Formula  Symmetry  System  Functional  Remark  Result
triclinic Ge$_8$SSe$_7$  P$\bar{1}$, #2  $\mathrm{Co_{Ge}}$, 2i site at (0.33, 0.73, 0.63)  r2SCAN+rVV10 with HSE06 band edges  -  (0/1-) defect level above the top of the valence band 0.67 eV; (0/1-) defect level below the bottom of the conduction band 0.74 eV
hexagonal Ba$_3$MgO$_9$Sb$_2$(10$\bar{1}$0) surface  P6$_3$/mmc, #194  top layer Ba$_2$O$_2$ (out of Ba$_2$Sb$_2$O$_2$), then 2 O, 2 Sb (out of Ba$_2$Sb$_2$O$_2$) and 4 O  r2SCAN  -  vertical relaxation of surface oxygen (negative towards the centre of the slab) 0.02 Å; vertical relaxation of surface barium (negative towards the centre of the slab) -0.21 Å
diamond cubic silicon  -  $\mathrm{Si_{i}}$-$\mathrm{As_{Si}}$ pair  r2SCAN  As_Si–Si_i(0) has rearranged away from the named sites  binding energy of the complex for ($\mathrm{As_{Si}}$–$\mathrm{Si_{i}}$)$^{×}$ formed from $\mathrm{As_{Si}}^{•}$ + $\mathrm{Si_{i}}$′ (isolated defects minus complex) 0.90 eV
disilicon dinitride oxide  -  interstitial zinc ($\mathrm{Zn_{i}}$) diffusion, orthorhombic, doubly positive  RPA+ on HSE06's orbitals  this method missed its lab check  energy barrier to migration along [0 0 1] 0.77 eV